First-principles data

Si–Si bond cleavage by water in the Si cluster model SiF3-SiH(SiH3)2 in the aqueous phase, 3 additional explicit water molecules, pure water, associative mechanism by B3LYP-D4/C-PCM (remark: this method missed its lab check) -> increase in Gibbs energy at 25 °C across the pair of points setting the barrier in ωB97M-V 98.3 kJ mol⁻¹
the aqueous cleavage of the W-O bond of WO2(OH)-OWO2OH (a cluster model of WO3) by water, no further explicit waters, etchant at 1 mol/L, hydrolysis by B3LYP-D4/C-PCM (remark: this method missed its lab check; the metal has fewer neighbors than in many solids, so may react far more easily than its film; the metal may hold too few waters; ωB97M-V's barriers on metals are below measured ones; forms with a further bridge, which can be much lower, were left out) -> increase in Gibbs energy at 25 °C across the pair of points setting the barrier in ωB97M-V 27.3 kJ mol⁻¹
the aqueous cleavage of the Si-Si bond of SiF-Si at a corner of a ten-atom cage cut from silicon and capped with H, as on a (111) face (a cluster model of silicon) by OH⁻ with N(CH3)4⁺, 3 further explicit waters, etchant at 1 mol/L, its parts already together, associative path by B3LYP-D4/C-PCM (remark: this method missed its lab check) -> increase in Gibbs energy at 25 °C across the pair of points setting the barrier in ωB97M-V 52.0 kJ mol⁻¹
aqueous-phase reaction Si(CH2OH)(OH)2-OSiH3 + HF + H3O⁺ breaking the Si-O bond (cluster model of a low-k film or silane monolayer), microsolvated by 3 additional H2O, c(preassociated etchant) = 1 mol/L, associative path by B3LYP-D4/C-PCM (remark: this method missed its lab check) -> increase in Gibbs energy at 25 °C across the pair of points setting the barrier in ωB97M-V 50.6 kJ mol⁻¹